Simulation summary

Within DFT-PBE, pyrite-type CdSe2 (under biaxial strain of +1% in the (001) plane) is found to have a computed bandgap energy of 0.71 eV.